DFT results

Crystal & Symmetry & Functional & D(E$_F$) with spin-orbit interaction [per eV per atom] \\
\hline
GdV$_6$Sn$_6$ & P6/mmm, hexagonal & r2SCAN & 0.44 \\
Tl$_7$SbH$_{12}$ & Pm, monoclinic & r2SCAN & 0.18 \\